Calculated properties

the aqueous half-reaction [VO(OH)3] + H2O + H⁺ + e⁻ ⇌ [VO(OH)2(H2O)2] was studied in ωB97M-V/C-PCM//B3LYP-D4 with no outer waters (remark: the same calculation in ωB97M-V/SMD missed its lab check), where its standard potential E° vs. SHE equals 0.40 V.
A Zn atom (bonded to 4 O; to 5 O without the defect; 3.99 Å from the defect) at an O vacancy (charge 0; the missing O was bonded to 2 In, 1 Ga and 1 Zn; nearest metals Zn at 1.4 Å, In at 2.3 Å, In at 2.4 Å, Ga at 2.4 Å and Zn at 3.5 Å) in amorphous 2:1:1 indium-gallium-zinc oxide was studied in LAK on r²SCAN geometries (remark: such values missed their lab check; a learned potential made the glass; it may ionize in a larger cell; the sign means little, as η is near 1), where its ⁶⁷Zn NMR quadrupolar coupling parameter C_Q equals -24.9 MHz.
adsorbed N2H4 on Ru(10-15) was studied in r²SCAN+rVV10//rev-vdW-DF2 (remark: the same calculation in rev-vdW-DF2 missed its lab check), where its adsorption energy (negative values indicate binding) equals -2.25 eV and its reaction energy of formation from gaseous NH3 and gaseous H2 equals -0.20 eV.
the gas-phase dissociative ionization e⁻ + GaBr3(C2H4) → GaBr3 + C2H4⁺ + 2 e⁻ was studied in PBE0-D3(BJ)//ωB97X-D3(BJ) (remark: not checked against measurements), where its thermochemical threshold at 0 K equals 10.64 eV.
Within transition-state theory on ωB97M-V//PBE0-D3(BJ), the gas-phase reaction Ti(NiPr2)(OMe)3 → TiH(OMe)3 + iPrN=CMe2 (remark: not checked against measurements) is found to have a base-10 logarithm of the high-pressure limiting rate constant (in s⁻¹) at 200 °C of -6.5, a base-10 logarithm of the high-pressure limiting rate constant (in s⁻¹) at 300 °C of -3.1 and a base-10 logarithm of the high-pressure limiting rate constant (in s⁻¹) at 400 °C of -0.6.
Within r2SCAN, V_O defect in the interface region of a-Al2O3 on a-SiO2 (a-Al2O3, 5.4 Å from interface 2, 2-Al-bonded site, EF at a-Al2O3 VBM, chemical potential from the O2 molecule) (remark: one site in one model; a nearby site is lower; a lower state of another sort isn't counted; includes a wider rearrangement of the stack; not converged with the cell's size; a lower structure may be missing; not checked against measurements) is found to have a formation energy, charge state +2 of -0.83 eV.
gaseous Ti(NMe2)4 (name: tetrakis(dimethylamido)titanium (TDMAT)) was studied in binary-encounter-Bethe (BEB) theory on Hartree-Fock orbitals with an ωB97M-V threshold (remark: not checked against measurements; Hartree-Fock's electronic state may differ from DFT's), where its total electron-impact ionization cross section at 8 eV equals 0.211 Å², its total electron-impact ionization cross section at 10 eV equals 1.24 Å², its total electron-impact ionization cross section at 12 eV equals 2.56 Å², its total electron-impact ionization cross section at 15 eV equals 5.35 Å², its total electron-impact ionization cross section at 20 eV equals 12.5 Å² and its total electron-impact ionization cross section at 30 eV equals 23.5 Å².
one Ne atom on free-standing monolayer 1H-MoS2 with one Mo vacancy was studied in transition-state theory on HSE06-D3(BJ) on r²SCAN+rVV10 geometries (remark: not checked against measurements; rough, by a factor of ten or more; no tunnelling), where its log10 of the permeation rate per pore in s⁻¹ from the gas at 1 bar and 25 °C equals -31.9 and its log10 of the permeation rate per pore in s⁻¹ from the gas at 1 bar and 400 °C equals -10.7.
Within RPBE//rev-vdW-DF2, the reaction CH3NH* → CH2NH* + H* on Mo(110) is found to have an energy barrier for the surface reaction from the adsorbed initial state of 0.74 eV.
Within r2SCAN, an O vacancy plus added NH near the interface between amorphous Al2O3 and the amorphous InGaZnO4 beneath it (1.5 Å into the a-InGaZnO4 from interface 1) (remark: one site in one model; the glass itself may hold the carrier; the same calculation in HSE06 missed its lab check) is found to have a defect level (+2/0) above EV of a-InGaZnO4 of 0.97 eV.
Within HSE06-D3(BJ)//r²SCAN+rVV10, the reaction H* + H* → H2(g) (recombinative desorption) at neighbouring atoms of two dimers in one row (Ge-H and Ge-H) on otherwise clean Si0.75Ge0.25(001)-2×1 with its in-plane lattice constant fixed to that of Si (strain −1.0%) (2.36 nm² simulation cell) (remark: not checked against measurements; one random arrangement of the alloy) is found to have a reaction energy ΔEr to the isolated products of 0.96 eV, a reaction energy with products still adsorbed of 0.85 eV and a ΔE_des of the gaseous product of 0.11 eV.
Within LDA, anatase TiO2 with 2 Al for Ti and 2 interstitial H in 8 formula units (lowest arrangement found, stress-free) (remark: the same calculation in r2SCAN+rVV10 missed its lab check; these methods wrongly put other TiO2 phases below rutile) is found to have a ΔE_tot w.r.t. the rutile-type phase of 11.2 meV per formula unit.
Within LAK on r²SCAN geometries, an O atom (bonded to 2 In and 2 Zn; 3.35 Å from the defect) at interstitial H (charge -1; as a hydroxyl; nearest metals Ga at 2.4 Å, Ga at 2.4 Å, Zn at 2.6 Å, Zn at 3.1 Å and Zn at 3.1 Å) in amorphous InGaZnO4 (remark: such values missed their lab check; a learned potential made the glass; metals trap two of the electrons, and in HSE06 such forms are almost never as stable as charge +1; includes a lasting rearrangement of the glass) is found to have an electric quadrupole coupling constant C_Q of the O-17 nucleus of -3.50 MHz.
Within r2SCAN, layered hexagonal AlN co-doped with 8.33 cat% Mg and 8.33 cat% Ti, held flat (in-plane lattice fixed to that of wurtzite (0001) at 0% biaxial strain, one Al40Mg4Ti4N48 special quasirandom structure) (remark: not checked against measurements) is found to have a lattice parameter a of 3.151 Å and a c-axis lattice constant of 4.418 Å.
the reaction YOBr(g) + e⁻ → YO⁻(g) + Br(g) was studied in CCSD(T)//ωB97X-D3(BJ) (remark: not checked against measurements), where its thermochemical threshold at 0 K equals 2.65 eV.
SnS-structured monolayer SnTe (uniaxial strain ε = +4% (armchair), other in-plane axis fixed, optimized from a polar initial guess) was studied in r²SCAN+rVV10 (remark: not checked against measurements), where its d_min(Sn–Te) for Sn with CN = 5 equals 2.90 Å and its max d(Sn-Te) for CN(Sn) = 5 equals 3.55 Å.